DFT results

HSE06 hybrid DFT gives the Y<sub>3</sub>Ag<sub>2</sub>Al(10-10) surface in #164 (13.1 Å film) a work function of 2.90 eV.
HISS predicts that a neutral missing W atom in WRu<sub>3</sub>Ge<sub>4</sub> in #146 (32-atom cell) has a density of states within about 0.4 eV of the Fermi level of 0.370 states/eV per atom.